{"compound": "ScTiN2", "space_group": "P4/mmm", "system": "P4/mmm order with 67% unlike pairs", "method": "PET-OMat-S (machine-learned potential)", "configurational energy relative to the ordered P4/mmm structure containing 22% unlike pairs [meV per atom]": 10.28}